Computed values

Formula & System & Method & Remark & Result \\
\hline
In-Ga-Zn oxide (amorphous, 4:2:3 metal atomic ratio) & Ga atom (bonded to 4 O; 3.08 Å from the defect) at interstitial H (charge +1; as a hydroxyl; nearest metals Zn at 2.3 Å, Zn at 2.4 Å, In at 2.7 Å, In at 2.8 Å and Ga at 2.9 Å) & HSE06 on r2SCAN geometries & such values missed their lab check; a learned potential made the glass; the structure isn't a minimum in HSE06; includes a lasting rearrangement of the glass; the sign means little, as η is near 1 & ⁷¹Ga quadrupole coupling constant (C_Q) -20.7 MHz \\
InGaZnO$_{4}$ with an amorphous structure & Ga atom (bonded to 4 O and 1 H; to 4 O without the defect; 1.80 Å from the defect) at interstitial H (charge -1; as H on metal; nearest metals Zn at 1.8 Å, Ga at 1.8 Å, In at 2.1 Å, In at 2.7 Å and Zn at 3.1 Å) & HSE06 on r2SCAN geometries & such values missed their lab check; a learned potential made the glass; usually not the lowest form at this charge; the sign means little, as η is near 1 & ⁷¹Ga quadrupole coupling constant (C_Q) 14.7 MHz \\
Ga$_{2}$O$_{3}$ with an amorphous structure & Ga atom (bonded to 4 O at 1.80 to 1.85 Å), defect-free, quenched sample 2 & HSE06 on r2SCAN geometries & such values missed their lab check; a learned potential made the glass & ⁷¹Ga quadrupole coupling constant (C_Q) 20.3 MHz \\
In-Ga-Zn oxide (amorphous, 10:1:1 metal atomic ratio) & Ga atom (bonded to 4 O at 1.81 to 1.87 Å), defect-free, quenched sample 4 & HSE06 on r2SCAN geometries & such values missed their lab check; a learned potential made the glass & ⁷¹Ga quadrupole coupling constant (C_Q) 8.6 MHz \\
amorphous InGaO_x (In/Ga = 2/1) & Ga atom (bonded to 5 O; 3.15 Å from the defect) at an O vacancy (charge +2; the missing O was bonded to 3 In and 1 Ga; nearest metals In at 2.1 Å, Ga at 2.1 Å, In at 2.4 Å, In at 2.7 Å and Ga at 3.1 Å) & DFT (r2SCAN) & such values missed their lab check; a learned potential made the glass & ⁷¹Ga quadrupole coupling constant (C_Q) -22.6 MHz; electric field gradient asymmetry parameter 0.64 \\
In-Ga-Zn oxide (amorphous, 1:3:6 metal atomic ratio) & Ga atom (bonded to 4 O; 3.62 Å from the defect) at an O vacancy holding one H (charge +1; as H on metal; the missing O was bonded to 2 Ga and 2 Zn; nearest metals Ga at 1.8 Å, Ga at 2.3 Å, Zn at 2.3 Å, Zn at 2.5 Å and Zn at 3.2 Å) & HSE06 on r2SCAN geometries & such values missed their lab check; a learned potential made the glass & ⁷¹Ga quadrupole coupling constant (C_Q) -16.3 MHz \\
amorphous GaZnO_x (Ga/Zn = 1/5) & Ga atom (bonded to 4 O at 1.81 to 1.86 Å), defect-free, quenched sample 2 & DFT (r2SCAN) & such values missed their lab check; a learned potential made the glass & ⁷¹Ga quadrupole coupling constant (C_Q) -12.2 MHz; electric field gradient asymmetry parameter 0.35 \\
In-Ga-Zn oxide (amorphous, 1:1:2 metal atomic ratio) & Ga atom (bonded to 4 O at 1.82 to 1.87 Å), defect-free, quenched sample 5 & r2SCAN with semicore states & such values missed their lab check; a learned potential made the glass; the sign means little, as η is near 1 & ⁷¹Ga quadrupole coupling constant (C_Q) -8.3 MHz \\
In-Ga-Zn oxide (amorphous, 1:2:1 metal atomic ratio) & Ga atom (bonded to 4 O; 2.99 Å from the defect) at interstitial H (charge +1; as a hydroxyl; nearest metals Ga at 2.4 Å, Ga at 2.4 Å, Zn at 2.4 Å, Ga at 2.7 Å and Zn at 2.9 Å) & LAK on r2SCAN geometries & such values missed their lab check; a learned potential made the glass & ⁷¹Ga quadrupole coupling constant (C_Q) 19.9 MHz \\
amorphous GaZnO_x (Ga/Zn = 5/1) & Ga atom (bonded to 4 O; 2.46 Å from the defect) at interstitial H (charge +1; as a hydroxyl; nearest metals Ga at 2.5 Å, Ga at 2.5 Å, Zn at 2.6 Å, Zn at 2.9 Å and Ga at 3.1 Å) & DFT (r2SCAN) & such values missed their lab check; a learned potential made the glass & ⁷¹Ga quadrupole coupling constant (C_Q) -25.2 MHz; electric field gradient asymmetry parameter 0.72 \\
In-Ga-Zn oxide (amorphous, 2:1:1 metal atomic ratio) & Ga atom (bonded to 5 O at 1.85 to 2.02 Å), defect-free, quenched sample 2 & r2SCAN with semicore states & such values missed their lab check; a learned potential made the glass & ⁷¹Ga quadrupole coupling constant (C_Q) 8.6 MHz \\
amorphous InGaO_x (In/Ga = 1/5) & Ga atom (bonded to 5 O; 3.67 Å from the defect) at interstitial H (charge -1; as a hydroxyl; nearest metals Ga at 2.5 Å, Ga at 2.5 Å, Ga at 2.7 Å, Ga at 3.0 Å and Ga at 3.1 Å) & LAK on r2SCAN geometries & such values missed their lab check; a learned potential made the glass; metals trap two of the electrons, and in HSE06 such forms are almost never as stable as charge +1; includes a lasting rearrangement of the glass & ⁷¹Ga quadrupole coupling constant (C_Q) 26.3 MHz \\
In-Ga-Zn oxide (amorphous, 1:1:4 metal atomic ratio) & Ga atom (with a share of the trapped electrons; neighbours O at 1.88, 1.96 and 2.00 Å; nearest metal In at 2.77 Å; 4.32 Å from the defect) at an O vacancy holding one H (charge -1; as H on metal; the missing O was bonded to 1 In and 2 Zn; nearest metals Zn at 1.9 Å, Zn at 1.9 Å, In at 2.5 Å, Zn at 3.0 Å and Ga at 3.1 Å) & DFT (r2SCAN) & such values missed their lab check; a learned potential made the glass; metals trap two of the electrons, and in HSE06 such forms are almost never as stable as charge +1; includes a lasting rearrangement of the glass & ⁷¹Ga quadrupole coupling constant (C_Q) -18.3 MHz; electric field gradient asymmetry parameter 0.65 \\
In-Ga-Zn oxide (amorphous, 3:2:1 metal atomic ratio) & Ga atom (bonded to 4 O; 2.81 Å from the defect) at an O vacancy holding one H (charge -1; as H on metal; the missing O was bonded to 2 In and 1 Zn; nearest metals In at 2.0 Å, Zn at 2.3 Å, In at 2.5 Å, Ga at 2.8 Å and Ga at 3.4 Å) & LAK on r2SCAN geometries & such values missed their lab check; a learned potential made the glass; it may ionize in a larger cell; metals trap two of the electrons, and in HSE06 such forms are almost never as stable as charge +1 & ⁷¹Ga quadrupole coupling constant (C_Q) -17.5 MHz \\
amorphous In-Ga-Zn oxide (In:Ga:Zn = 5:1:3) & Ga atom (bonded to 4 O; 2.67 Å from the defect) at an O vacancy (charge +2; the missing O was bonded to 1 Ga and 2 Zn; nearest metals Zn at 2.4 Å, Zn at 2.5 Å, Ga at 2.7 Å, In at 2.9 Å and Ga at 3.4 Å) & DFT (r2SCAN) & such values missed their lab check; a learned potential made the glass & ⁷¹Ga quadrupole coupling constant (C_Q) 13.7 MHz; electric field gradient asymmetry parameter 0.83 \\
amorphous InGaO_x (In/Ga = 1/2) & Ga atom (neighbours O at 1.77, 1.78 and 1.82 Å; nearest metal Ga at 3.20 Å; 2.11 Å from the defect) at an O vacancy (charge +2; the missing O was bonded to 2 In and 1 Ga; nearest metals Ga at 2.1 Å, In at 2.4 Å, In at 2.7 Å, Ga at 3.0 Å and Ga at 3.4 Å) & DFT (r2SCAN) & such values missed their lab check; a learned potential made the glass & ⁷¹Ga quadrupole coupling constant (C_Q) 61.1 MHz; electric field gradient asymmetry parameter 0.09 \\
amorphous Ga-Zn oxide (Ga:Zn = 2:1) & Ga atom (bonded to 4 O; 3.41 Å from the defect) at interstitial H (charge +1; as a hydroxyl; nearest metals Zn at 2.2 Å, Zn at 2.4 Å, Zn at 2.5 Å, Ga at 2.7 Å and Zn at 2.9 Å) & HSE06 on r2SCAN geometries & such values missed their lab check; a learned potential made the glass & ⁷¹Ga quadrupole coupling constant (C_Q) -15.3 MHz \\
In-Ga-Zn oxide (amorphous, 2:3:1 metal atomic ratio) & Ga atom (bonded to 4 O at 1.80 to 1.89 Å), defect-free, quenched sample 2 & LAK on r2SCAN geometries & such values missed their lab check; a learned potential made the glass & ⁷¹Ga quadrupole coupling constant (C_Q) -15.2 MHz \\
In-Ga-Zn oxide (amorphous, 1:3:2 metal atomic ratio) & Ga atom (bonded to 4 O at 1.83 to 1.84 Å), defect-free, quenched sample 2 & DFT (r2SCAN) & such values missed their lab check; a learned potential made the glass & ⁷¹Ga quadrupole coupling constant (C_Q) 12.6 MHz; electric field gradient asymmetry parameter 0.64 \\
amorphous Ga-Zn oxide (Ga:Zn = 1:1) & Ga atom (with a share of the trapped electrons; neighbours O at 1.82, 1.92 and 1.96 Å; nearest metal Zn at 2.43 Å; 1.38 Å from the defect) at an O vacancy (charge 0; the missing O was bonded to 2 Ga and 1 Zn; nearest metals Ga at 1.4 Å, Zn at 1.8 Å, Ga at 2.1 Å, Ga at 3.3 Å and Zn at 3.3 Å) & DFT (r2SCAN) & such values missed their lab check; a learned potential made the glass & ⁷¹Ga quadrupole coupling constant (C_Q) -22.8 MHz; electric field gradient asymmetry parameter 0.51 \\
amorphous InGaO_x (In/Ga = 3/1) & Ga atom (bonded to 4 O; 3.38 Å from the defect) at an O vacancy holding two H (charge +2; as one H on metal and a hydroxyl; the missing O was bonded to 1 In and 2 Ga; nearest metals Ga at 1.7 Å, Ga at 2.2 Å, In at 2.4 Å, In at 3.2 Å and Ga at 3.4 Å) & HSE06 on r2SCAN geometries & such values missed their lab check; a learned potential made the glass; includes a lasting rearrangement of the glass & ⁷¹Ga quadrupole coupling constant (C_Q) 23.2 MHz \\
amorphous Ga-Zn oxide (Ga:Zn = 1:2) & Ga atom (bonded to 4 O; to 5 O without the defect; 3.38 Å from the defect) at an O vacancy holding two H (charge 0; as two H on metals; the missing O was bonded to 2 Ga and 1 Zn; nearest metals Ga at 1.8 Å, Zn at 2.0 Å, Zn at 2.5 Å, Zn at 2.6 Å and Zn at 3.5 Å) & LAK on r2SCAN geometries & such values missed their lab check; a learned potential made the glass; includes a lasting rearrangement of the glass & ⁷¹Ga quadrupole coupling constant (C_Q) -6.3 MHz \\
amorphous InGaO_x (In/Ga = 1/1) & Ga atom (bonded to 4 O; 3.60 Å from the defect) at interstitial H (charge -1; as H on metal; nearest metals In at 1.7 Å, In at 2.0 Å, Ga at 3.2 Å, Ga at 3.5 Å and In at 3.5 Å) & HSE06 on r2SCAN geometries & such values missed their lab check; a learned potential made the glass; usually not the lowest form at this charge; includes a lasting rearrangement of the glass & ⁷¹Ga quadrupole coupling constant (C_Q) 21.3 MHz \\
In-Ga-Zn oxide (amorphous, 3:1:2 metal atomic ratio) & Ga atom (neighbours O at 1.82, 1.87 and 1.88 Å; H at 1.56 Å; nearest metal Zn at 2.91 Å; 1.56 Å from the defect) at interstitial H (charge -1; as H on metal; nearest metals Ga at 1.6 Å, Zn at 2.1 Å, In at 3.1 Å, Zn at 3.2 Å and In at 3.3 Å) & HSE06 on r2SCAN geometries & such values missed their lab check; a learned potential made the glass; usually not the lowest form at this charge; includes a lasting rearrangement of the glass & ⁷¹Ga quadrupole coupling constant (C_Q) -28.7 MHz; electric field gradient asymmetry parameter 0.05 \\
In-Ga-Zn oxide (amorphous, 2:1:3 metal atomic ratio) & Ga atom (bonded to 5 O at 1.82 to 2.15 Å), defect-free, quenched sample 2 & r2SCAN with semicore states & such values missed their lab check; a learned potential made the glass & ⁷¹Ga quadrupole coupling constant (C_Q) -33.7 MHz \\
amorphous In-Ga-Zn oxide (In:Ga:Zn = 1:4:1) & Ga atom (neighbours O at 1.89, 1.91, 1.92, 1.94 and 2.20 Å; nearest metal Ga at 3.00 Å; 2.07 Å from the defect) at an O vacancy (charge +2; the missing O was bonded to 1 In and 2 Ga; nearest metals Ga at 2.1 Å, Ga at 2.3 Å, Ga at 2.5 Å, In at 2.9 Å and Ga at 2.9 Å) & LAK on r2SCAN geometries & such values missed their lab check; a learned potential made the glass & ⁷¹Ga quadrupole coupling constant (C_Q) 18.6 MHz; electric field gradient asymmetry parameter 0.80 \\